Computed values

Crystal; Space group; Functional; Remark; Enthalpy of mixing ΔH_mix from the P-31m end members Cd2MnI6 and Cd2MnCl6 [meV/atom]
Cd2MnI2Cl4; C2/m; MS2; doubtful: it includes the strain energy of another functional's geometry; -0.027